We ran PBEsol at r2SCAN's lattice on Ti replacing Al paired with Be replacing Al in aluminium nitride (charge +1, Cs symmetry) and found that its average distance between the defect Be atom and 2 neighboring N atoms is 1.711 Å.
When interstitial Be paired with Zn replacing Ga in gallium mononitride (charge +1, Cs symmetry) is calculated with r²SCAN, the average distance between the defect Be atom and 2 neighboring N atoms is 1.653 Å and the net integrated spin magnetization is 0 μB.